First-principles data

r²SCAN gives Zr3La4O12 [P-1] (for T = 600 K) a lattice thermal conductivity (a) of 2.5 W/(m K), a lattice thermal conductivity (b) of 2.7 W/(m K) and a lattice thermal conductivity (c) of 2.3 W/(m K).